- ZrSiO4 [F-43m], -1% biaxial strain in the (110) plane: B3LYP theoretical min. direct gap 6.654 eV